Simulation summary

Formula & Space group & Case & Functional & Remark & Result \\
\hline
C replacing O, plus added F, near the interface of an amorphous Al2O3 layer on amorphous InGaZnO4 & - & depth in a-InGaZnO4 = 2.8 Å, relative to interface 1 & r2SCAN & one site in one model; includes a wider rearrangement of the stack; an unsure charge correction; not checked against measurements & F binding energy with EF at the valence band edge of a-InGaZnO4 (free-atom reference, positive = bound) 3.02 eV; Eb(F) at EF = midgap of a-InGaZnO4 (vs. free F atom, Eb > 0 means bound) 3.77 eV; binding energy with respect to atomic F (positive = exothermic binding) at EF = EC of amorphous InGaZnO4 4.53 eV \\
CdS & F-43m & (111) surface, 20.4 Å slab with stepped termination, surface cell a = 8.31 Å, b = 8.31 Å, γ = 60°, one of its two surfaces, outermost Cd site & r2SCAN & may depend on the slab's thickness & QTAIM charge (lower of the 2 different values it takes) 0.86 e; Bader charge (higher of 2 distinct values) 0.92 e; distance from cadmium to the closest sulfur atom (lesser of 2 distinct values) 2.444 angstrom; nearest-neighbor Cd–S distance (larger of 2 distinct values) 2.508 angstrom \\
m-HfO2 & - & In-Nb pair (InHf–NbHf), defect charge of 0 & r2SCAN & such values missed their lab check & O 1s XPS binding energy shift from the pristine host (initial-state approximation, one atom 1.2 Å away from the defect center) 0.64 eV; O 1s XPS binding energy shift from the pristine host (initial-state approximation, one atom 1.4 Å away from the defect center) 0.02 eV; O 1s XPS binding energy shift from the pristine host (initial-state approximation, one atom 2.5 Å away from the defect center) -0.26 eV; O 1s XPS binding energy shift from the pristine host (initial-state approximation, one atom 2.7 Å away from the defect center) 0.32 eV; O 1s XPS binding energy shift from the pristine host (initial-state approximation, one atom 2.8 Å away from the defect center) -0.09 eV; O 1s XPS binding energy shift from the pristine host (initial-state approximation, one atom 2.9 Å away from the defect center) 0.35 eV \\
silanol-terminated SiO2 (α-cristobalite, (101) face) with 4.9 single ≡Si–OH sites per nm² & - & Al atom (in C2H4Al; bonded to 2 C, and to 2 O of the surface) of the adsorbed product of the step O-AlEt2* → O-Al(CH2CH2)* + C2H6 (earlier: AlEt3 monomer binds at O-H and loses Et as C2H6), adsorption density 0.61 nm⁻² & PBEsol ΔSCF on r2SCAN+rVV10 geometries & its lab check passed, but had no case like this; its calibration, in a metal, may not carry over; the product may have lower forms & Al 2p3/2 core ionization energy (relative to the vacuum level of the surface with no adsorbate, calibrated using one experimental peak) 79.14 eV \\